Computed values

GdNiBC (space group P4/nmm); r2SCAN (remark: the magnetic order is undecided); net magnetic moment μ: 1.76 Bohr magnetons per atom